DFT results

PBE+D3 run on rhombohedral InAlO3 (R32) finished: theoretical E_g = 2.73 eV
DFT-LDA run on Bi, (0001) film, about 8 Å thick finished: density of states within about 0.2 eV of the Fermi energy = 0.121 states/eV per atom
PBE0@PBE run on monoclinic NaAuO2 (100) surface (C2/m), 8.9 Å film finished: electron affinity = 3.83 eV
GGA-PBE run on zinc-blende ZnS finished: bulk modulus = 70 GPa [experimental value: bulk modulus = 77.1 GPa (cubic)]